Computed values

According to GGA-PBE, chalcopyrite copper indium disulfide (I-42d) has a net magnetic moment of 0.00 μB/atom.
At the r²SCAN level, rhombohedral Li1 Nb1 O8 Rh3 (R-3m) (remark: the magnetic order is undecided) shows a net magnetic moment of 0.08 μB/atom.